Computed values

- Sb2SSeTe, sheet: PBEsol lattice parameter a 4.033 Å, out-of-plane distance between the outermost atoms 6.819 Å
- WNbTe₄, atomically thin sheet: PBEsol workfunction 5.00 eV